Simulation summary

Q: What does r²SCAN give for the substitutional-interstitial Ag-H pair (Ag on the Cu site) in Cu (Fm-3m, No. 225) (supercell of 108 sites, pair distance 4.00 Å, 1 shared host neighbour, H with 6 neighbouring Cu)?
A: The change in the relaxation volume on pairing is -0.1 Å³, the largest displacement of a host atom is 0.07 Å, the Bader charge of Ag is -0.17 e, the shortest Ag-Cu distance is 2.57 Å, the displacement of Ag off the lattice site is 0.01 Å and the Bader charge of H is -0.28 e.